Computed values

Task: estimate the r2SCAN meta-GGA result for SiSeS [C2/m].
Answer: electronic band gap at the r2SCAN level without SOC 2.52 eV